Simulation summary

| Crystal | Space group | System | Functional | E_vac − E_VBM [eV] |
|---|---|---|---|---|
| CdSn2O2Br2 | C2/m | sheet, 3 layers | r²SCAN-L | 5.80 |
| monoclinic Mg5CdS6(010) surface | C2/m, no. 12 | 11.1 Å film | WC | 4.74 |